DFT results

At the SevenNet-0 (machine-learned potential) level, Zr12C6As2PSe3 [P-62m] shows a formation energy per atom of -1.13 eV atom⁻¹.